{"compound": "MoO8TiV2", "space_group": "Immm, #71", "method": "PBEsol+DMFT", "largest lasting magnetic moment of any d shell in the paramagnetic regime [μB]": 1.890, "highest instantaneous on-site magnetic moment of the d electrons [μB]": 2.170}
{"compound": "BaW2O6", "space_group": "C2/m", "system": "Mn substituting for W, 1 in 8", "method": "PBEsol+DMFT", "largest lasting magnetic moment of any d shell in the paramagnetic regime [μB]": 4.779, "highest instantaneous on-site magnetic moment of the d electrons [μB]": 4.802}
{"compound": "MnNi5", "system": "(10-10) film, about 7 Å thick ({11-20} on the underlying hexagonal axes), with Pt for the outermost Ni", "method": "PBEsol+DMFT", "largest lasting magnetic moment of any d shell in the paramagnetic regime [μB]": 3.639, "highest instantaneous on-site magnetic moment of the d electrons [μB]": 3.790}
{"compound": "FeMg2O6Ta", "space_group": "R3, #146", "method": "PBEsol+DMFT", "remark": "not the ground state", "largest lasting magnetic moment of any d shell in the paramagnetic regime [μB]": 4.711, "highest instantaneous on-site magnetic moment of the d electrons [μB]": 4.739}
{"compound": "Co2InNi2Sb2Sn", "space_group": "Pmm2, #25", "method": "PBEsol+DMFT", "largest lasting magnetic moment of any d shell in the paramagnetic regime [μB]": 0.295, "highest instantaneous on-site magnetic moment of the d electrons [μB]": 1.400, "quasi-particle mass in units of the bare band mass": 1.428}
{"compound": "ZrTiZnGa", "space_group": "I-4m2", "system": "(100) surface, 4.1 Å film", "method": "PBEsol+DMFT", "largest lasting magnetic moment of any d shell in the paramagnetic regime [μB]": 1.015, "highest instantaneous on-site magnetic moment of the d electrons [μB]": 1.867}
{"compound": "K2NiF4-type dicalcium silicate", "space_group": "I4/mmm, #139", "system": "Pd-on-Ca substitution, x_Pd = 25%", "method": "PBEsol+DMFT", "largest lasting magnetic moment of any d shell in the paramagnetic regime [μB]": 0.024, "highest instantaneous on-site magnetic moment of the d electrons [μB]": 0.805}
{"compound": "double perovskite La2NaO6Ru", "system": "Re-on-Ru substitution, substituted fraction x = 1/4", "method": "PBEsol+DMFT", "remark": "not the ground state", "largest lasting magnetic moment of any d shell in the paramagnetic regime [μB]": 2.434, "highest instantaneous on-site magnetic moment of the d electrons [μB]": 2.735}
{"compound": "FeIr3La2P4", "space_group": "P-4m2, #115", "system": "Mn-on-Fe substitution, substituted fraction x = 1/4", "method": "PBEsol+DMFT", "largest lasting magnetic moment of any d shell in the paramagnetic regime [μB]": 1.905, "highest instantaneous on-site magnetic moment of the d electrons [μB]": 2.624}
{"compound": "As3Fe2Ti4", "space_group": "Amm2, #38", "system": "(010) surface plane, 5.5 Å thick film", "method": "PBEsol+DMFT", "largest lasting magnetic moment of any d shell in the paramagnetic regime [μB]": 2.171, "highest instantaneous on-site magnetic moment of the d electrons [μB]": 2.505}
{"compound": "CoNi5", "space_group": "P2/m, #10", "method": "PBEsol+DMFT", "largest lasting magnetic moment of any d shell in the paramagnetic regime [μB]": 1.175, "highest instantaneous on-site magnetic moment of the d electrons [μB]": 1.721, "quasi-particle mass in units of the bare band mass": 2.405}
{"compound": "InPdTi", "space_group": "P-62m, #189", "system": "(10-10) surface plane, 4.4 Å thick film", "method": "PBEsol+DMFT", "largest lasting magnetic moment of any d shell in the paramagnetic regime [μB]": 0.557, "highest instantaneous on-site magnetic moment of the d electrons [μB]": 1.741, "quasi-particle mass in units of the bare band mass": 1.424}